Computed values

BaO$_{2}$ (barium oxide) [I4/mmm, No. 139], on the lattice of SrO2 / DFT (PBE) / lowest optical phonon at the zone centre (negative if imaginary) 204.9 cm⁻¹
Mg$_{2}$LaTaO$_{6}$ (magnesium lanthanum tantalum oxide) [C2/m, No. 12] / HSE06@PBE / computed band gap 4.76 eV